When WNb (Cmmm) is calculated with PET-MAD-S 1.6 (machine-learned potential), the volume is 16.9 Å³/atom. We ran HSE06@PBE on a (0001)-oriented film of silicon dioxide (about 7 Å thick, with Se for the outermost O) and found that its calculated band gap is 3.48 eV. When Ge3Si (P63mc) is calculated with HSE06@PBE, the calculated band gap is 0.90 eV. When a freestanding sheet of Ga2SeS (R3m) (2 layers) is calculated with PBE+D3(BJ) (remark: doubtful), the electron affinity is 3.76 eV.